First-principles data

compound & symmetry & system & method & calculated direct band gap [eV] \\
\hline
Zn$_2$HgS$_2$Te & No. 119 & - & DD-r2SCANH & 1.251 \\
CsPbCO$_3$H & No. 187 & at p = 1.5 GPa & WC & 1.100 \\